Simulation summary

DFT (r2SCAN) predicts that Ag3Au4Ga4 [P-1] has a color coordinate L* of 88, a CIELAB a* of 1, a b* coordinate in CIELAB colour space of 1 and a C* of 1.
DFT (r2SCAN) predicts that Mg2Zn2In3 [Cmmm] has a color coordinate L* of 93, a CIELAB a* of -1, a b* coordinate in CIELAB colour space of 0.00 and a C* of 1.
DFT (r2SCAN) predicts that Hf3Pd2N [Cmmm] has a color coordinate L* of 78, a CIELAB a* of 1, a b* coordinate in CIELAB colour space of 3 and a C* of 3.
DFT (r2SCAN) gives Ag2Ga3 [C2/c] a color coordinate L* of 89, a CIELAB a* of 1, a b* coordinate in CIELAB colour space of 1 and a C* of 2.